Calculated properties

thortveitite-type Mn2P2O7 [C2/m] was studied in PBE0 (remark: in its own antiferromagnetic order), where its net magnetization equals 0.00 μ_B/atom.
Within BEEF-vdW, WCl4 [C2/m] is found to have a net magnetization of 0.00 μ_B/atom.
Td-WTe₂ was studied in r²SCAN+D4, where its net magnetization equals 0.00 μ_B/atom.
gadolinium copper oxide (Gd₂CuO₄) [I4/mmm] was studied in PBE+D3 (remark: in its own antiferromagnetic order), where its net magnetization equals 0.00 μ_B/atom.
szomolnokite (FeSO4·H2O) [C2/c] was studied in optB88-vdW (remark: in its own antiferromagnetic order), where its net magnetization equals 0.00 μ_B/atom.
Within r²SCAN0, Cr3Si [Pm-3n] (remark: in its own antiferromagnetic order) is found to have a net magnetization of 0.00 μ_B/atom.
Within HSE, T1-Mo₅Si₃ is found to have a net magnetization of 0.05 μ_B/atom.
Experimentally, Mn2VAl (Fm-3m) has a saturation moment per atom of 0.5 μB (L2_1 Heusler). Heusler Mn₂VAl was studied in r²SCAN0, where its net magnetization equals 1.23 μ_B/atom.
Within PBE+U, barium iron selenide (BaFe₂Se₃) [Pnma] (remark: in its own antiferromagnetic order) is found to have a net magnetization of 0.00 μ_B/atom.
Within HSE06+D3, body-centered cubic V is found to have a net magnetization of 0.66 μ_B/atom.
Within LDA, Eu₉MgB₂₀O₄₁S₂ [P6₃/m] is found to have a net magnetization of 0.78 μ_B/atom.
europium indium phosphide (Eu₃In₂P₄) [Pnnm] was studied in GGA-PBE, where its net magnetization equals 2.32 μ_B/atom.
Pd2HfGa [Fm-3m] was studied in revPBE+D3, where its net magnetization equals 0.00 μ_B/atom.
MnSO₄ [Cmcm] was studied in LDA (remark: in its own antiferromagnetic order), where its net magnetization equals 0.00 μ_B/atom.
heazlewoodite (Ni₃S₂) was studied in HSEsol, where its net magnetization equals 0.00 μ_B/atom.
ytterbium iron oxide (YbFe₂O₄) [R3̄m] was studied in vdW-DF-cx (remark: in its own antiferromagnetic order), where its net magnetization equals 0.00 μ_B/atom.